According to r²SCAN, the (010) surface of MgNi5P2 (space group Immm) (9.6 Å film) has a surface energy γ of 1.80 J/m^2.
According to PBEsol, the (11-20) surface plane of F6 K1 Mn1 V1 (space group #149) (slab thickness = 5.5 Å) has a surface energy γ of 0.41 J/m^2.
At the BEEF-vdW level, the (001) surface plane of In1 N3 Sc2 (space group #59) (slab thickness = 9.6 Å) (remark: doubtful: it includes the strain energy of another functional's geometry) shows a surface energy γ of 1.61 J/m^2.
According to HISS, the (101) surface plane of I4 Se1 Tl2 (space group #139) (slab thickness = 11.7 Å) (remark: doubtful: it includes the strain energy of another functional's geometry) has a surface energy γ of 0.05 J/m^2.
At the r²SCAN+rVV10 level, the (001) surface plane of Al1 Co8 (space group #139) (slab thickness = 7.0 Å) (remark: doubtful: it includes the strain energy of another functional's geometry) shows a surface energy γ of 2.68 J/m^2.
At the HSE06 level, the (110) surface plane of Au1 Pd1 V1 (space group #107) (slab thickness = 13.6 Å) (remark: doubtful: it includes the strain energy of another functional's geometry) shows a surface energy γ of -0.21 J/m^2.
At the PET-OMAD-S (machine-learned potential) level, the (100) surface plane of Au2 Sn1 Sr1 Zn1 (space group #119) (slab thickness = 11.0 Å) shows a surface energy γ of 0.77 J/m^2.
At the vdW-DF-cx level, the (110) surface of Heusler ScPd2Al (space group Fm-3m) (11.1 Å film) (remark: doubtful: it includes the strain energy of another functional's geometry) shows a surface energy γ of 1.68 J/m^2.
At the PBEsol level, the (110) surface of LaPt (space group Fm-3m) (4.2 Å film) shows a surface energy γ of 1.04 J/m^2.
According to HSE06, the (100) surface plane of Sc5 Si1 Te4 (space group #87) (slab thickness = 9.1 Å) (remark: doubtful: it includes the strain energy of another functional's geometry) has a surface energy γ of 0.85 J/m^2.
According to MS-PBEl, the (110) surface plane of Ga1 In1 La2 (space group #123) (slab thickness = 5.4 Å) (remark: doubtful: it includes the strain energy of another functional's geometry) has a surface energy γ of 0.78 J/m^2.
At the r²SCAN level, the (10-11) surface plane of Mn3 Sb2 (space group #166) (slab thickness = 9.0 Å) (remark: doubtful) shows a surface energy γ of 0.59 J/m^2.
At the r²SCAN+rVV10 level, the (010) surface plane of laurionite-type BaHOCl (slab thickness = 11.9 Å) (remark: doubtful: it includes the strain energy of another functional's geometry) shows a surface energy γ of 0.43 J/m^2.
At the PBEsol level, the (10-11) surface plane of Al3 Ga2 (space group #166) (slab thickness = 10.0 Å) shows a surface energy γ of 0.85 J/m^2.
According to r²SCAN, the (110) surface plane of Mg5 Pd4 Sn1 (space group #123) (slab thickness = 4.4 Å) has a surface energy γ of 1.02 J/m^2.
At the PET-OMat-S (machine-learned potential) level, the (010) surface plane of As1 Bi2 La4 N2 (space group #12) (slab thickness = 8.3 Å) shows a surface energy γ of 0.64 J/m^2.
At the PBEsol level, the (100) surface plane of P2 S6 Th1 (space group #84) (slab thickness = 13.9 Å) shows a surface energy γ of 0.28 J/m^2.
At the HSE06 level, the (110) surface plane of Mg1 Rh1 Sb1 (space group #216) (slab thickness = 6.6 Å) (remark: doubtful: it includes the strain energy of another functional's geometry) shows a surface energy γ of 1.01 J/m^2.
According to PBEsol, the (100) surface plane of Ir1 Si1 Zr1 (space group #62) (slab thickness = 13.0 Å) has a surface energy γ of 2.78 J/m^2.
According to PBEsol, the (10-10) surface plane of Nb1 V2 (space group #194) (slab thickness = 8.7 Å) has a surface energy γ of 2.81 J/m^2.
According to PBEsol, the (010) surface plane of O3 Sn1 Zn1 (space group #30) (slab thickness = 15.6 Å) has a surface energy γ of 1.19 J/m^2.
At the LDA level, the (110) surface of YZr2Ga (space group Cmcm) (12.5 Å film) (remark: doubtful: it includes the strain energy of another functional's geometry) shows a surface energy γ of 1.70 J/m^2.
According to PBEsol, the (100) surface of MgZnO2 (space group P4/nmm) (4.5 Å film) has a surface energy γ of 2.08 J/m^2.
According to SCAN+rVV10, the (101) surface plane of Ba4 Ga1 (space group #87) (slab thickness = 11.6 Å) (remark: doubtful: it includes the strain energy of another functional's geometry) has a surface energy γ of 0.56 J/m^2.